Calculated properties

[the Boltzmann equation for a metal (on r2SCAN's electron-phonon coupling, with PBEsol's spin-orbit correction)] ScHf (space group Pmma), spin-orbit: if heavy: phonon-limited resistivity at 300 K in r2SCAN, with any correction for spin-orbit coupling = 81.14 μΩ cm, phonon-limited resistivity at 300 K along the best direction in r2SCAN, with any correction for spin-orbit coupling = 76.72 μΩ cm, ratio of the highest to the lowest resistivity by direction in r2SCAN, with any correction for spin-orbit coupling = 1.17, mean free path of electrons at 300 K in r2SCAN, with any correction for spin-orbit coupling = 2.4 nm, Drude lifetime of the electrons at 300 K in r2SCAN, with any correction for spin-orbit coupling = 7.7 fs, resistivity at 300 K of a square wire 8 nm wide in r2SCAN, with any correction for spin-orbit coupling = 93.8 μΩ cm
[the Boltzmann equation for a metal (on r2SCAN's electron-phonon coupling, with PBEsol's spin-orbit correction)] ordered Hf0.25Zr0.75N (space group R-3m), spin-orbit: if heavy: phonon-limited resistivity at 300 K in r2SCAN, with any correction for spin-orbit coupling = 17.46 μΩ cm, phonon-limited resistivity at 300 K along the best direction = 16.77 μΩ cm, ratio of the highest to the lowest resistivity by direction = 1.14, mean free path of electrons at 300 K in r2SCAN, with any correction for spin-orbit coupling = 4.6 nm, Drude lifetime of the electrons at 300 K in r2SCAN, with any correction for spin-orbit coupling = 4.4 fs, resistivity at 300 K of a square wire 8 nm wide in r2SCAN, with any correction for spin-orbit coupling = 25.6 μΩ cm
[phonons alone in r2SCAN, at 300 K] ScLiSi2 (space group Pnma), spin-orbit: if heavy: phonon-limited resistivity at 300 K in r2SCAN, with any correction for spin-orbit coupling = 58.34 μΩ cm, mean free path of electrons at 300 K in r2SCAN, with any correction for spin-orbit coupling = 3.8 nm
[the Boltzmann equation for a metal (on r2SCAN's electron-phonon coupling, with PBEsol's spin-orbit correction)] Pt2LaCaP2 (space group P-6m2), spin-orbit: if heavy: phonon-limited resistivity at 300 K in r2SCAN, with any correction for spin-orbit coupling = 23.46 μΩ cm, phonon-limited resistivity at 300 K along the best direction in r2SCAN, with any correction for spin-orbit coupling = 16.44 μΩ cm, ratio of the highest to the lowest resistivity by direction in r2SCAN, with any correction for spin-orbit coupling = 9.73, mean free path of electrons at 300 K in r2SCAN, with any correction for spin-orbit coupling = 9.0 nm, Drude lifetime of the electrons at 300 K in r2SCAN, with any correction for spin-orbit coupling = 12.6 fs, resistivity at 300 K of a square wire 8 nm wide in r2SCAN, with any correction for spin-orbit coupling = 27.7 μΩ cm
[phonons alone in r2SCAN, at 300 K] ZrScN2 (space group R-3m), spin-orbit: if heavy: phonon-limited resistivity at 300 K in r2SCAN, with any correction for spin-orbit coupling = 13.47 μΩ cm, mean free path of electrons at 300 K in r2SCAN, with any correction for spin-orbit coupling = 8.0 nm
[phonons alone in r2SCAN, at 300 K] Zn4Sr3 (space group Immm), spin-orbit: if heavy: phonon-limited resistivity at 300 K in r2SCAN, with any correction for spin-orbit coupling = 42.80 μΩ cm, mean free path of electrons at 300 K in r2SCAN, with any correction for spin-orbit coupling = 4.3 nm
[the Boltzmann equation for a metal (on r2SCAN's electron-phonon coupling, with PBEsol's spin-orbit correction)] Sc2AsTe (space group P63/mmc), spin-orbit: if heavy: phonon-limited resistivity at 300 K in r2SCAN, with any correction for spin-orbit coupling = 26.24 μΩ cm, phonon-limited resistivity at 300 K along the best direction = 18.42 μΩ cm, ratio of the highest to the lowest resistivity by direction = 9.42, mean free path of electrons at 300 K in r2SCAN, with any correction for spin-orbit coupling = 7.6 nm, Drude lifetime of the electrons at 300 K in r2SCAN, with any correction for spin-orbit coupling = 17.4 fs, resistivity at 300 K of a square wire 8 nm wide in r2SCAN, with any correction for spin-orbit coupling = 29.7 μΩ cm
[the Boltzmann equation for a metal (on r2SCAN's electron-phonon coupling, with PBEsol's spin-orbit correction)] Mo4Ta3Ti2 (space group I4/mmm), spin-orbit: if heavy: phonon-limited resistivity at 300 K in r2SCAN, with any correction for spin-orbit coupling = 31.11 μΩ cm, phonon-limited resistivity at 300 K along the best direction in r2SCAN, with any correction for spin-orbit coupling = 25.53 μΩ cm, ratio of the highest to the lowest resistivity by direction in r2SCAN, with any correction for spin-orbit coupling = 2.17, mean free path of electrons at 300 K in r2SCAN, with any correction for spin-orbit coupling = 2.4 nm, Drude lifetime of the electrons at 300 K = 4.49 fs, resistivity at 300 K of a square wire 8 nm wide in r2SCAN, with any correction for spin-orbit coupling = 32.8 μΩ cm
[the Boltzmann equation for a metal (on r2SCAN's electron-phonon coupling, with PBEsol's spin-orbit correction)] Ga3Ru4W (space group Im-3m), spin-orbit: if heavy: phonon-limited resistivity at 300 K in r2SCAN, with any correction for spin-orbit coupling = 19.48 μΩ cm, phonon-limited resistivity at 300 K along the best direction = 19.48 μΩ cm, ratio of the highest to the lowest resistivity by direction = 1.00, mean free path of electrons at 300 K in r2SCAN, with any correction for spin-orbit coupling = 8.1 nm, Drude lifetime of the electrons at 300 K in r2SCAN, with any correction for spin-orbit coupling = 14.6 fs, resistivity at 300 K of a square wire 8 nm wide in r2SCAN, with any correction for spin-orbit coupling = 29.0 μΩ cm
[the Boltzmann equation for a metal (on r2SCAN's electron-phonon coupling, with PBEsol's spin-orbit correction)] Tc3V4Ta (space group Im-3m), spin-orbit: if heavy: phonon-limited resistivity at 300 K in r2SCAN, with any correction for spin-orbit coupling = 7.65 μΩ cm, phonon-limited resistivity at 300 K along the best direction in r2SCAN, with any correction for spin-orbit coupling = 7.65 μΩ cm, ratio of the highest to the lowest resistivity by direction in r2SCAN, with any correction for spin-orbit coupling = 1.00, mean free path of electrons at 300 K in r2SCAN, with any correction for spin-orbit coupling = 15.1 nm, Drude lifetime of the electrons at 300 K = 19.5 fs, resistivity at 300 K of a square wire 8 nm wide in r2SCAN, with any correction for spin-orbit coupling = 22.4 μΩ cm
[the Boltzmann equation for a metal (on r2SCAN's electron-phonon coupling, with PBEsol's spin-orbit correction)] Sn4SbSe7 (space group P-3m1), spin-orbit: if heavy: phonon-limited resistivity at 300 K in r2SCAN, with any correction for spin-orbit coupling = 369.13 μΩ cm, phonon-limited resistivity at 300 K along the best direction = 292.12 μΩ cm, ratio of the highest to the lowest resistivity by direction = 2.67, mean free path of electrons at 300 K in r2SCAN, with any correction for spin-orbit coupling = 1.6 nm, Drude lifetime of the electrons at 300 K in r2SCAN, with any correction for spin-orbit coupling = 3.3 fs, resistivity at 300 K of a square wire 8 nm wide in r2SCAN, with any correction for spin-orbit coupling = 328.2 μΩ cm
[phonons alone in r2SCAN, at 300 K] GaCuBa (space group P63/mmc), spin-orbit: if heavy: phonon-limited resistivity at 300 K in r2SCAN, with any correction for spin-orbit coupling = 45.42 μΩ cm, mean free path of electrons at 300 K in r2SCAN, with any correction for spin-orbit coupling = 3.7 nm
[phonons alone in r2SCAN, at 300 K] ZrSc2N3 (space group C2/m), spin-orbit: if heavy: phonon-limited resistivity at 300 K in r2SCAN, with any correction for spin-orbit coupling = 11.12 μΩ cm, mean free path of electrons at 300 K in r2SCAN, with any correction for spin-orbit coupling = 12.8 nm